Task: estimate the DFT-r2SCAN result for hexagonal diamond Si (P6<sub>3</sub>/mmc).
Answer: E − E(diamond structure) 13.08 meV atom⁻¹